When a (11-20)-oriented Ag4AlCu3 surface (space group No. 160) (thickness t = 7.0 Å) is calculated with HSE06, the calculated electronic band gap is 0.00 eV. When Co_i^0 in CoIn2Sc3 (space group No. 123) (supercell size: 24 atoms) is calculated with r²SCAN, the electronic density of states near the Fermi level (within about 0.4 eV) is 0.409 states/eV per atom, the near-EF spin polarization is 4.12 %, the total spin moment per cell is 3.195 Bohr magnetons and the largest atomic spin magnetic moment is 1.553 Bohr magnetons. We ran HSE12s on a (0001) film of Ag2Pt3 (t ≈ 12 Å, outermost Pt atoms replaced with Cu) and found that its electronic density of states near the Fermi level (within about 0.2 eV) is 0.279 states/eV per atom. We ran r2SCAN+rVV10 on Mo3NbS2Se6 (space group No. 8) and found that its electronic density of states near the Fermi level (within about 0.4 eV) is 0.276 states/eV per atom. When a neutral Al-on-Ga antisite (site 1 of 3) in Ga3Al2N4P (space group Cm) (30-atom cell, from the pure elements) is calculated with HSE06, the formation energy is -1.47 eV. We ran r2SCAN+D3(BJ) on a sheet of Hf2PtSe4Te2 (space group No. 8) (1-layer) and found that its formation energy per atom is -0.88 eV/atom. We ran LDA on a (11-20)-oriented C2NbTa2W surface (space group No. 156) (thickness t = 7.7 Å) and found that its vacuum work function is 4.01 eV. We ran r²SCAN on V_Cu^0 in BaCuMg (space group No. 129) (supercell size: 24 atoms) and found that its electronic density of states near the Fermi level (within about 0.4 eV) is 0.739 states/eV per atom. When a neutral Au vacancy (site 2 of 2) in Au2Ag (space group Pnma) (24-atom cell, Au-rich) is calculated with PET-OMat-S (machine-learned potential), the formation energy is 0.67 eV. When a (0 1 0)-oriented Al8GeIr2 surface (space group No. 12) (thickness t = 7.1 Å) is calculated with HSE06 (remark: doubtful: it includes the strain energy of another functional's geometry), the surface energy per unit area is 1.39 J m-2. We ran rVV10 on a sheet of BiSb2Te4 (space group R-3m) (1 layer) and found that its formation energy per atom is -0.02 eV/atom. When Cd2Mg2SSe5Zn2 (space group No. 5) is calculated with PBEsol, the longitudinal wave velocity of the polycrystalline aggregate is 4.194 km/s, the transverse sound velocity vt of the polycrystalline aggregate is 2.016 km/s and the ΘD (elastic) is 231.1 K. When a (0 1 0)-oriented CGa2Mn2Sc2 surface (space group No. 12) (thickness t = 6.6 Å) is calculated with r²SCAN, the average nearest-neighbor distance is 2.138 Å, the slab thickness d between the centres of the outermost atoms is 5.587 Å and the separation of the closest pair of atoms is 1.849 Å. When the (100) surface of SrCoSi (space group P4/nmm) (3.9 Å film) is calculated with PBEsol+DMFT, the highest long-lived on-site d-electron moment in the paramagnetic (PM) phase is 0.174 Bohr magnetons, the largest unscreened (instantaneous) d-shell local moment is 1.341 Bohr magnetons and the quasiparticle mass renormalization is 1.175. We ran LDA on a (0 1 0)-oriented PbSSnTe surface (space group No. 11) (thickness t = 6.5 Å) (remark: doubtful: it includes the strain energy of another functional's geometry) and found that its surface energy per unit area is 0.46 J m-2. We ran r²SCAN on Mg substituting for Li in Li2CO3 (space group P63/mcm) (1 in 12) and found that its unit cell dimension a is 4.599 Å, its length of lattice vector c is 5.255 Å, its avg. dopant–NN distance (6 neighbors) is 2.085 Å and its ΔV/V (per-atom volumes) is -0.244 %. We ran PBEsol on BaIrO6Sc (space group No. 149) and found that its formation energy per atom is -1.97 eV/atom. We ran r²SCAN on Ti_Sc (13-fold site) in Ge2Sc3 (space group No. 148) (1-in-18 replacement) and found that its unit cell dimension a is 8.012 Å, its length of lattice vector c is 16.72 Å, its avg. dopant–NN distance (13 neighbors) is 3.045 Å and its ΔV/V (per-atom volumes) is -1.274 %. We ran r2SCAN-L on Co2Ge2Zr (space group No. 139) (remark: doubtful: it includes the strain energy of another functional's geometry) and found that its formation energy per atom is -0.42 eV/atom. When V_Se^0 (site 4 of 8) in a sheet of Se8SnTaZr2 (supercell size: 36 atoms, reference: pure elements) is calculated with PET-OMAD-S (machine-learned potential), the formation energy is 2.22 eV. We ran PBEsol on AsGa2InN2 (space group No. 44) and found that its electronic density of states near the Fermi level (within about 0.2 eV) is 0.156 states/eV per atom. We ran PBEsol on V_Sb^0 (site 2 of 4) in Al4AsInSb4 (space group No. 160) (supercell size: 70 atoms) and found that its calculated energy separation between the highest filled and lowest empty states is 0.000 eV. When Fe3Ni5 (space group No. 65) is calculated with PET-OMat-S (machine-learned potential), the ΘD (elastic) is 472.7 K. When Nb_i^0 in Mo2NbO10V (space group No. 99) (supercell size: 28 atoms) is calculated with HSE06, the electronic density of states near the Fermi level (within about 0.4 eV) is 0.013 states/eV per atom, the total spin moment per cell is 3 Bohr magnetons and the largest atomic spin magnetic moment is 1.432 Bohr magnetons. When Cr2Mo8NbTa (space group No. 12) is calculated with PET-OMat-S (machine-learned potential), the mean atomic volume is 15.5 Å³ per atom. When Sc substituting for Cr (12-fold site) in Cr23C6 (space group Fm-3m) (1 in 23) is calculated with r²SCAN (remark: doubtful), the substitution energy E_sub is 0.13 eV. We ran HSE06 on a (10-11)-oriented LaY4 surface (space group No. 166) (thickness t = 9.2 Å) and found that its vacuum work function is 2.99 eV. We ran PBEsol on Re substituting for Mo (site 2 of 2) in β′-MoO3 (space group P21/c) (1 in 8) and found that its substitution energy E_sub is 1.17 eV. When V_Mg^0 (next to 5 Mg and 3 Pt) in Mg5Pt2 (space group No. 2) (supercell size: 28 atoms) is calculated with r²SCAN, the mean outward relaxation of the nearest neighbours around the defect is -0.179 Å and the maximum host-atom displacement is 0.668 Å. When C_i^0 in HfRh6Sb (space group No. 123) (supercell size: 32 atoms) is calculated with HSE06, the electronic density of states near the Fermi level (within about 0.4 eV) is 0.436 states/eV per atom. When a (11-20)-oriented IrPtRh2 surface (space group No. 166) (thickness t = 8.1 Å) is calculated with HSE12s (remark: doubtful: it includes the strain energy of another functional's geometry), the surface energy per unit area is 2.63 J m-2. We ran HSE06 on HfPd2Pt (space group No. 139) and found that its electronic density of states near the Fermi level (within about 0.2 eV) is 0.280 states/eV per atom and its average Fermi velocity is 6.758 10⁵ m/s.